First-principles data

We ran r2SCAN+rVV10 on C4H5ErN2O7S in P21/c and found that its EFG tensor eigenvalue Vzz for S is -2.00 ×10²¹ V/m², its EFG asymmetry parameter η at the S site is 0.97, its absolute value of the nuclear quadrupole coupling constant of sulfur is 3.36 MHz and its S NQR frequency ν_NQR (highest line) is 1.92 MHz.
When Sr3Y2UP6 in C2/m is calculated with r2SCAN+rVV10, the EFG tensor eigenvalue Vzz for Y is 1.43 ×10²¹ V/m², the EFG asymmetry parameter η at the Y site is 0.04, the EFG tensor eigenvalue Vzz for U is 4.19 ×10²¹ V/m² and the EFG asymmetry parameter η at the U site is 0.30.
We ran r2SCAN+rVV10 on AgAuSe2Te2 in P2/c and found that its EFG tensor eigenvalue Vzz for Ag is -7.28 ×10²¹ V/m², its EFG asymmetry parameter η at the Ag site is 0.15, its EFG tensor eigenvalue Vzz for Te is -54.7 ×10²¹ V/m², its EFG asymmetry parameter η at the Te site is 0.91, its EFG tensor eigenvalue Vzz for Se is -32.6 ×10²¹ V/m² and its EFG asymmetry parameter η at the Se site is 0.93.
When CsVS3 in P-1 is calculated with r2SCAN+rVV10, the EFG tensor eigenvalue Vzz for Cs is 4.78 ×10²¹ V/m², the EFG asymmetry parameter η at the Cs site is 0.51, the absolute value of the nuclear quadrupole coupling constant of cesium is 0.396 MHz, the Cs NQR frequency ν_NQR (highest line) is 0.083 MHz, the EFG tensor eigenvalue Vzz for V is -4.68 ×10²¹ V/m² and the EFG asymmetry parameter η at the V site is 0.54.
When Ba2FeO6Y in Fm-3m is calculated with r2SCAN+U, the EFG tensor eigenvalue Vzz for Ba is 0.059 ×10²¹ V/m², the EFG asymmetry parameter η at the Ba site is 0.00, the absolute value of the nuclear quadrupole coupling constant of barium is 0.339 MHz, the Ba NQR frequency ν_NQR (highest line) is 0.169 MHz, the EFG tensor eigenvalue Vzz for Y is -0.012 ×10²¹ V/m² and the EFG asymmetry parameter η at the Y site is 0.00.
We ran r²SCAN on Al4MgSc in F-43m and found that its EFG tensor eigenvalue Vzz for Sc is 0.00 ×10²¹ V/m², its EFG tensor eigenvalue Vzz for Mg is 0.00 ×10²¹ V/m², its EFG tensor eigenvalue Vzz for Al is -0.09 ×10²¹ V/m², its EFG asymmetry parameter η at the Al site is 0.00, its absolute value of the nuclear quadrupole coupling constant of aluminum is 0.334 MHz and its Al NQR frequency ν_NQR (highest line) is 0.100 MHz.
When Cs2Rb3IrO6 in C2/m is calculated with r²SCAN, the EFG tensor eigenvalue Vzz for Cs is 20.3 ×10²¹ V/m², the EFG asymmetry parameter η at the Cs site is 0.06, the absolute value of the nuclear quadrupole coupling constant of cesium is 1.69 MHz and the Cs NQR frequency ν_NQR (highest line) is 0.361 MHz.
When Al3Pd2Sc3Si in P-62m is calculated with r²SCAN, the EFG tensor eigenvalue Vzz for Sc is 2.13 ×10²¹ V/m², the EFG asymmetry parameter η at the Sc site is 0.64, the absolute value of the nuclear quadrupole coupling constant of scandium is 11.3 MHz, the Sc NQR frequency ν_NQR (highest line) is 2.32 MHz, the EFG tensor eigenvalue Vzz for Pd is 9.82 ×10²¹ V/m² and the EFG asymmetry parameter η at the Pd site is 0.00.